Calculations on the V_Ga-Si_Ga associate in wurtzite GaN [P6₃mc] (charge -1, spin 1/2, about C1 symmetry, nucleus: Ga with 4 N at 1.92 to 1.95 Å, 1.93 Å from the atom with the most spin) with DFT-HSE06 (remark: the isotropic part lacks core polarization) yield an isotropic ⁶⁹Ga hyperfine coupling a of -96.5 MHz and an axial ⁶⁹Ga hyperfine coupling b (A∥ = a + 2b) of 3.33 MHz.